First-principles data

DFT-r2SCAN gives Mg₃In₂Ge₃ (space group Pnma) a formation energy of -0.06 eV atom⁻¹.
DFT-r2SCAN gives KAgTe (space group P6₃/mmc) a formation energy of -0.78 eV atom⁻¹.
DFT-r2SCAN gives TaPd12In3 (space group I4/mmm) a formation energy of -0.48 eV atom⁻¹.
DFT-PBEsol gives Sc₅Te₄ (space group I4/m) a formation energy of -1.05 eV atom⁻¹.
r2SCAN+rVV10 predicts that AgInTe2 (space group P-4m2) has a formation energy of -0.32 eV atom⁻¹. Experimentally, AgInTe2 (I-42d) has a formation enthalpy of -123 kJ/mol, or -0.3187 eV/atom.
vdW-DF-cx predicts that Bi4GeS7 (space group P-3m1) has a formation energy of -0.38 eV atom⁻¹.
r2SCANh predicts that Be₁₆Si₁₆BiAs₃₁ (space group C2) has a formation energy of -0.29 eV atom⁻¹.
DFT-r2SCAN gives VRuP (space group Pnma) a formation energy of -0.80 eV atom⁻¹.
DFT-r2SCAN predicts that Rh₄Ga₁₃ (space group C2/m) has a formation energy of -0.37 eV atom⁻¹.
DFT-r2SCAN predicts that LaAgTiO₄ (space group P4/nmm) has a formation energy of -2.81 eV atom⁻¹.
r2SCAN+rVV10 gives KInO2 (space group R-3m) a formation energy of -1.88 eV atom⁻¹.
r2SCAN+rVV10 predicts that Ba₂P₂S₆ (space group P2₁/c) has a formation energy of -1.40 eV atom⁻¹.